First-principles data

Compound, System, Functional, Bader charge of the reacting Ru atom at the transition state [e], Bader charge of the reacting N atom at the transition state [e], Bader charge of the reacting H atom at the transition state [e]
bare Ru(0001), "reaction toluidine → C7H8N* + H* (by N-H scission; toluidine = p-toluidine), 1.01 nm² cell", r2SCAN+rVV10, 0.10, -1.12, 0.10